First-principles data

| Compound | Space group | Case | Functional | Computed band gap [eV] |
|---|---|---|---|---|
| Bi3SbTe6 | Pm | -1.2% uniaxial strain along [100] | HSE06 | 0.72 |